First-principles data

We ran ωB97X-D3(BJ) on the gas-phase protonolysis TS for BF₃ + HCl → BClF₂ + HF (singlet path) and found that its imaginary frequency magnitude is 934 cm^-1 and its Hirshfeld group charge Q of the atoms originating from the first reactant is -0.11 e.
We ran LAK on r2SCAN geometries on a Zn atom (bonded to 4 O; to 5 O without the defect; 1.91 Å from the defect) at an O vacancy (charge +2; the missing O was bonded to 1 In, 1 Ga and 2 Zn; nearest metals Zn at 1.9 Å, Ga at 2.1 Å, Zn at 2.5 Å, In at 3.0 Å and Ga at 3.1 Å) in glassy InGaZnO₄ (remark: such values missed their lab check; a learned potential made the glass) and found that its zinc-67 quadrupolar coupling C_Q is 31.1 MHz.
When a shorted capacitor of polar (Pca21) ZrO2 (001) between IrAl(110) electrodes (8 cation planes thick, CsCl-type IrAl strained to fit the film, abrupt single-domain model, polarization counted from cubic fluorite) is calculated with r2SCAN+rVV10 (remark: not checked against measurements; sensitive to the k-mesh), the dielectric displacement at the film centre is 58.3 μC/cm2.
When the gas-phase dissociative ionization e⁻ + MoO2EtCl → Mo(O)EtCl + O⁺ + 2 e⁻ is calculated with CCSD(T)//ωB97X-D3(BJ) (remark: not checked against measurements; a large triples correction; a ground state's spin is unsure), the thermodynamic threshold energy at 0 K is 20.01 eV.
We ran PBE0-D3(BJ) on the gas-phase reaction Sn(OtBu)4 + NH3 → Sn(NH2)(OtBu)3 + tBuOH (remark: not checked against measurements) and found that its molar enthalpy of reaction, Δ_rH_m, at 298 K is 30.3 kJ mol⁻¹ and its ΔS_rxn at 298 K and 1 bar is 56 J/(mol K).
We ran transition-state theory on optB88-vdW//r2SCAN+rVV10 on the reaction RuO4 → RuO3* + O* at a full inhibitor layer of 1,3-dimethylimidazol-2-ylidene (bound by IMe → C5H7N2* + ½ H2; 3.4 per nm²) on bare TiN(100) (1.78 nm² cell, gas at 10 Pa) (remark: not checked against measurements; from a constrained structure, not a true saddle; its electronic state is in doubt; other bonds change too; with estimated vibrations) and found that its log10 of the net rate per site in s⁻¹ at 150 °C, for this reaction in the absence of competing ones is 4.3, its log10 of the net rate per site in s⁻¹ at 250 °C, for this reaction in the absence of competing ones is 4.3 and its log10 of the net rate per site in s⁻¹ at 350 °C, for this reaction in the absence of competing ones is 4.2.
We ran r2SCAN on HSE06 geometries on Ti on Hf's site in HfZrO4 (Pc) (polar orthorhombic phase, Hf and Zr in alternate (001) planes, charge -1, spin 1/2, about C1 symmetry, nucleus: Ti with 7 O at 2.03 to 2.42 Å, part of the defect and with the most spin) and found that its Voronoi spin population of the atom is 0.886 electrons.
When B substituting for one Rh atom 0.7 Å beneath the stepped Rh(211) surface (B relaxes off the site) is calculated with BEEF-vdW on rescaled rev-vdW-DF2 geometries (remark: the same calculation in rev-vdW-DF2 missed its lab check on pure metals; metastable, as a structure with a displaced host atom lies lower), the formation energy of substitutional B at the Rh site relative to BH₃(g) − 3/2 H₂(g) and Rh(s) is -0.69 eV and the segregation energy relative to the equivalent site 4.5 Å below the surface (negative if this site is favored) is -0.96 eV.
When an Y_C center in carbon (C) (Fd-3m) (charge -1) is calculated with HSE06 hybrid DFT (remark: from a small supercell, whose images affect the defect strongly), the direction-independent on-site spring constant k of yttrium is 35.0 eV/Å².
When the Ta-decorated Σ7(321)/[-111] STGB in bcc-Mo (1.08 solute atoms per nm²) is calculated with GGA-PBEsol (remark: the same calculation in r2SCAN missed its lab check), the E_seg at the most stable site (reference: most stable site in bulk Mo, negative = bound) is -0.18 eV.
We ran transition-state theory on ωB97M-V//r2SCAN+rVV10 on the reaction [C2H3O2]* + Ru(EtCp)(dmpd) → dmpd* + [C2H3O2]Ru(EtCp) (Ru(EtCp)(dmpd) = (2,4-dimethylpentadienyl)(ethylcyclopentadienyl)ruthenium) at a full inhibitor layer of acetic acid (bound by AcOH + OH* → C2H3O2* + H2O; 0.7 per nm²) on methylated a-SiO₂ (SiOCH model) with 2.8 Si-CH₃ and 1.4 OH per nm² (1.45 nm² cell, gas at 10 Pa) (remark: not checked against measurements; a higher saddle may lie on the way; from a constrained structure, not a true saddle; one patch of a glass that a learned potential made; the slab may have a lower form; with estimated vibrations) and found that its log10 of the net rate per site in s⁻¹ at 150 °C, for this reaction in the absence of competing ones is -41.6, its log10 of the net rate per site in s⁻¹ at 250 °C, for this reaction in the absence of competing ones is -34.1 and its log10 of the net rate per site in s⁻¹ at 350 °C, for this reaction in the absence of competing ones is -28.9.
When the reaction CoCp(CO)2 → Co(C5H5)(CO)* + CO* (CoCp(CO)2 = dicarbonyl(cyclopentadienyl)cobalt) at a full inhibitor layer of (dimethylamino)trimethylsilane (bound by SiMe3(NMe2) → SiC5H14N* + ½ H2; 1.9 per nm²), less one molecule per cell, on Ru(0001) (clean surface) (1.57 nm² cell, gas at 10 Pa) is calculated with transition-state theory on optB88-vdW//r2SCAN+rVV10 (remark: not checked against measurements; with estimated vibrations), the log10 of the reaction probability at 250 °C is 0.0.